Calculated properties

amorphous GeSe, reaction Ge-Ge + H2S → Ge-SH + H-Ge of one molecule with one Ge-Ge bond, at one 2.6 Å bond picked as typical, with the attacked Ge bonded to 3 Se and 1 Ge, and the leaving Ge to 2 Se and 1 Ge at angles of 94° and 103° to the bond, at the transition state by r2SCAN+rVV10 (remark: a learned potential made the glass; the attacked bond doesn't fully break) -> q$_{Bader}$(attacked Ge) 0.78 e, Bader charge on the leaving Ge atom 0.62 e, atoms-in-molecules (AIM) net charge of the molecule's sulfur -0.28 e, Bader charge on the transferred H atom -0.07 e